Simulation summary

MACE-MPA-0 (machine-learned potential) gives Mg2ZrSiO6 (R3) a ΔHf of -2.98 eV/atom.
PBEsol predicts that ordered Cd0.5Zn0.5O (P-6m2) has a ΔHf of -1.12 eV/atom.
PBEsol gives TaMoN2 (Imm2) a ΔHf of -0.98 eV/atom.
PET-OMAD-S (machine-learned potential) predicts that ZrSi5C3Ge3 (P3m1) has a ΔHf of 0.20 eV/atom.
PBE gives GaNbC2 (P63mc) a ΔHf of 0.31 eV/atom.
PBE+U predicts that Eu2Ni9Cu3P7 (P-6) has a ΔHf of -0.57 eV/atom.
PBE gives PbCaTi2O6 (I-42m) a ΔHf of -2.70 eV/atom.
PBE gives LaMn2Os2B4 (P42) a ΔHf of -0.41 eV/atom.
PET-OMAD-S (machine-learned potential) predicts that Ge2Si (C2/m) has a ΔHf of 0.01 eV/atom.
PBE gives ordered Sn0.25Ge0.75Te (Cm) (remark: doubtful: it includes the strain energy of another functional's geometry) a ΔHf of -0.11 eV/atom.
PET-MAD-S 1.6 (machine-learned potential) gives Pb3Sn (P-4m2) a ΔHf of 0.15 eV/atom.
r2SCAN gives P2S5 (Fdd2) a ΔHf of -0.13 eV/atom. Measurements on P2S5 (P-1) find a formation enthalpy of -0.22876 eV/atom (298 K).
TPSS gives Zr4Nb2C3N3 (P-3m1) (P-3m1 order with 17% unlike pairs) (remark: doubtful: it includes the strain energy of another functional's geometry) a ΔHf of -1.25 eV/atom.
r2SCAN+D3(BJ)+SOC predicts that Li2TaNbN2Cl2 (P-6m2) (remark: doubtful: it includes the strain energy of another functional's geometry) has a ΔHf of -1.07 eV/atom.
PBEsol gives BiGaO3 (C2/m) a ΔHf of -1.52 eV/atom.
PBE predicts that CsInCl2 (Cmcm) has a ΔHf of -1.38 eV/atom.
PET-OMat-S (machine-learned potential) predicts that Mn2Co2N (Cmmm) has a ΔHf of -0.12 eV/atom.
PBEsol gives Hf2VO6 (P-3m1) a ΔHf of -3.00 eV/atom.
PET-OMat-S (machine-learned potential) predicts that Hf4S5TeSe2 (Cm) has a ΔHf of -1.41 eV/atom.
PBE predicts that ordered CdS0.2Te0.8 (R3m) has a ΔHf of -0.46 eV/atom.
PBEsol gives Pr2PdO4 (I4/mmm) (remark: doubtful: the cells may be in different spin or electronic states, so their differences needn't come from the stated change) a ΔHf of -2.52 eV/atom.
PBE predicts that TiZn2 (P63/mmc) has a ΔHf of -0.19 eV/atom.
PBEsol gives HfN (P63/mmc) (started as P63/mmc) a ΔHf of -1.95 eV/atom. Experimentally, HfN (cubic, Fm-3m) has a formation enthalpy of -88.24 kcal/mol, or -1.913 eV/atom.
PET-OMat-S (machine-learned potential) gives NbMo (Cmm2) a ΔHf of -0.05 eV/atom.
PBE predicts that Hg2ZnCd3SSe5 (P3m1) has a ΔHf of -0.47 eV/atom.
MACE-MPA-0 (machine-learned potential) gives ordered Ga0.5Al0.5N (Pm) a ΔHf of -0.63 eV/atom.
PBE+U gives Ni2Te3O8 (C2/c) a ΔHf of -1.46 eV/atom.
LDA gives GaSnTe2 (P4/mmm) (remark: doubtful: it includes the strain energy of another functional's geometry) a ΔHf of -0.18 eV/atom.
LDA predicts that SnSeTe (P3m1) (remark: doubtful: it includes the strain energy of another functional's geometry) has a ΔHf of -0.10 eV/atom.
LDA gives titanium monoselenide (TiSe) (P63/mmc) a ΔHf of -1.26 eV/atom. Experiment gives TiSe (phase not stated) a formation enthalpy of -222 kJ/mol (298.15 K, provisional value, uncertainty 42 kJ/mol, phase homogeneity range uncertain, calorimetry).
AM05 predicts that HfSi2O6 (C222) (remark: doubtful: it includes the strain energy of another functional's geometry) has a ΔHf of -2.84 eV/atom.
PBE gives LaPb2TaO6 (C2/m) (remark: doubtful: it includes the strain energy of another functional's geometry) a ΔHf of -2.30 eV/atom.